| Compound | Symmetry | System | Theory | Shear modulus μ [GPa] | Young's modulus E [GPa] |
|---|---|---|---|---|---|
| TaV3Fe2B4 | Amm2 | - | r2SCAN | 190 | 459 |
| AcTaO4 | C2/c | - | r2SCAN | 45 | 117 |
| BiB3O6 | R3 | - | r2SCAN | 63 | 167 |
| YbRe2 | P63/mmc | - | r2SCAN | 61 | 166 |
| Ra3BaSi2O4 | Pmn21 | - | r2SCAN | 23 | 58 |
| GdNiSi3 | Cmmm | - | PBE | 84 | 204 |
| HgAu2SnSe4 | I222 | - | r2SCAN+rVV10 | 11.8 | 30.7 |
| MnPt5P | P4/mmm | - | r2SCAN | 77.4 | 208 |
| LiSiB | P63mc | - | r2SCAN | 132 | 290 |
| RbAgO2 | Cmcm | - | r2SCAN | 14 | 36 |
| Mg2Hf5O12 | P-1 | - | r2SCAN | 80 | 210 |
| Mn2NiAu2 | I4/mmm | - | r2SCAN | 37 | 101 |
| Ga(SO4)F | Cm | - | r2SCAN+rVV10 | 23 | 61 |
| HgRh2SnSe4 | P2/m | - | r2SCAN | 21 | 56 |
| paraelectric BaAl2O4 | - | - | r2SCAN | 40 | 105 |
| ScFeSi | Pnma | no spin | r2SCAN | 65 | 171 |
| AlB3O6 | P-1 | - | r2SCAN+rVV10 | 49 | 119 |
| Cu4Zn3 | R-3m | - | r2SCAN | 36 | 101 |
| Li7YbBi3 | I4mm | - | r2SCAN+rVV10 | 23.9 | 57 |
| EuAlSi | P-6m2 | - | r2SCAN | 50 | 118 |
| LiBC | P-6m2 | - | PBE | 118 | 281 |
| Eu2FeN2H2 | I4/mmm | - | r2SCAN | 82 | 202 |
| B2 VRu | - | - | r2SCAN | 100 | 264 |
| OsO3 | Pm-3m | - | r2SCAN | 129 | 332 |
| SrV2O6 | Cmc21 | no spin | r2SCAN+rVV10 | 34.1 | 82.7 |
| DyMg7 | Fm-3m | no spin | PBE | 12 | 33 |
| AgSnSbTe3 | Imm2 | - | r2SCAN+rVV10 | 23 | 59 |
| WBeB | P4/nmm | - | r2SCAN | 213 | 507 |
| KZn2As2 | P-3m1 | - | r2SCAN | 9 | 26 |
| TlWF7 | R3 | - | r2SCAN+rVV10 | 9 | 25 |
| γ-FeO(OH) | Cmc21 | - | r2SCAN+rVV10 | 49 | 127 |
| Li5Cu2C12 | P-6m2 | - | PBE | 65 | 159 |